First-principles data

Calculations on a lone Zr adatom at a step of Nb(110) whose edge runs along a close-packed row with r2SCAN+rVV10 (remark: this method missed its lab check on metal adatoms; the slab's magnetism may be an artefact) yield an adsorption energy at the step's foot, from the free atom (negative if bound) of -6.280 eV.
Calculations on [Mo(SO$_4$)(H$_2$O)$_5$]⁺ dissolved in water (octahedral, quartet, ligand bound by 1 sulfuryl O; ligand, in any protonation state: sulfate) with ωB97M-V/SMD//B3LYP-D4 with no outer waters yield a Wiberg bond order from Mo to the ligand's sulfuryl O of 0.51, a lowest Wiberg bond order from Mo to water of 0.33 and a highest Wiberg bond order from Mo to water of 0.39.
With DD-PBE0, we obtain for an O vacancy in amorphous Al-Sn-Zn oxide (Al:Sn:Zn = 1:2:4) (mean over sites) (remark: a learned potential made the glass; not checked against measurements; in r2SCAN it would probably ionise first at most sites; a larger cell would probably lower r2SCAN's barrier at some sites) a lowest single-hop barrier (charge 0, the vacancy moves) of 1.58 eV.
With r2SCAN+rVV10, we obtain for the band of the bend of OH bonded to Si (mixed with the Si-O stretch of OH bonded to Si; motion of the slab's own bonds; the higher in wavenumber of 2 such; one mode per cell) at the reacting site before the step O-SiMe3* + AlMe2(OiPr) → O-AlMe(OiPr)* + SiMe4 (earlier: SiMe3(NMe2) binds at O-H and loses NMe2 as HNMe2) on α-cristobalite SiO2(101) with 4.9 single silanols per nm² (1.6 nm² cell) (remark: not checked against measurements) an infrared intensity (per cell, field normal to the surface) of 0.2 km/mol.
With r2SCAN+rVV10, we obtain for a top Mg atom (originally bonded to 5 Cl) carrying 2 PF3 on MgCl$_2$ (10$\bar{1}$4) surface (1.56 nm^2 surface supercell) (remark: a state may be metastable) a Bader charge of the Mg atom of 1.73 e, a total Bader charge of the ligands of -0.08 e, an outward displacement of the Mg atom of 1.28 Å, a length of the Mg atom's shortest bond to the surface of 2.49 Å and a number of the Mg atom's remaining bonds to the surface of 4.
With rev-vdW-DF2, we obtain for an ordered monolayer of C6H6O (R-OH → RO* + ½ H2, R = phenyl) on bare TiN(100) (3.2 molecules per nm², 2 per cell) (remark: not checked against measurements) a work function of the uncoated surface of 3.18 eV.
Calculations on the reaction Rh(acac)(cod)* + O* → Rh(CH3C(O)CHC(CH2)O)(cod)* + OH* on Rh(100) (acac: acetylacetonate, cod: 1,5-cyclooctadiene) with r2SCAN+rVV10//rev-vdW-DF2 (remark: the same calculation in rev-vdW-DF2 missed its lab check) yield an activation barrier from the separately adsorbed reactants of 1.00 eV.
With RPBE//r2SCAN+rVV10, we obtain for the reaction Ta(NMe2)5 → Ta(NMe2)4* + NMe2* (dissociative adsorption) on clean anatase TiO$_2$(101) surface (periodic surface cell, 1.16 nm²) (remark: not checked against measurements) an adsorption energy before reaction (negative if bound) of 1.80 eV, a reaction energy (from the separated reactants to the product) of 0.64 eV and a reaction energy (from the separated reactants to the product, at the best site found) of 1.68 eV.
Calculations on the gas-phase ligand-exchange reaction MoH(O)$_2$Br + BH$_3$ → MoH$_2$(O)$_2$ + BH$_2$Br with ωB97X-D3(BJ) yield a Mo-H distance (new bond in the first product) of 1.72 Å, a Mo-H Mayer bond order (new bond in the first product) of 0.94, a Hirshfeld charge on the Mo in the first product of 0.86 e, a B-Br distance (new bond in the second product) of 1.89 Å, a B-Br Mayer bond order (new bond in the second product) of 1.34 and a Hirshfeld charge on the B in the second product of 0.15 e.
Calculations on a Sn-for-As substitution in Al$_4$Sb$_3$As (P$\bar{4}$3m) (alloy with ordered site occupancies) with HSE06 hybrid DFT (remark: unreliable, as a larger cell changes the relaxation energy greatly; not checked against measurements) yield a relaxation energy (electron capture at charge 0) of 0.18 eV and a mean phonon energy (electron capture at charge 0) of 32 meV.
With r2SCAN+rVV10, we obtain for a lone CO molecule on free-standing monolayer 1H-MoS$_2$ with one Mo and its full shell of six S neighbours removed (physisorbed configuration) (remark: the molecule can also react with the sheet) a calculated gap between the filled and empty levels at Γ (in a periodic sheet of 74 atoms) of 0.26 eV.
With r2SCAN+rVV10, we obtain for (Na, B)-codoped w-ZnO with Na on 25% and B on 25% of cation sites (zero external stress, random alloy modelled by one Zn$_{24}$Na$_{12}$B$_{12}$O$_{48}$ SQS) a mean Born effective charge of Zn (perpendicular to c) of 2.01 e, a mean Born effective charge of Zn (along c) of 2.03 e, a mean Born effective charge of Na (perpendicular to c) of 1.04 e, a mean Born effective charge of Na (along c) of 1.09 e, a mean Born effective charge of B (perpendicular to c) of 2.30 e and a mean Born effective charge of B (along c) of 2.11 e.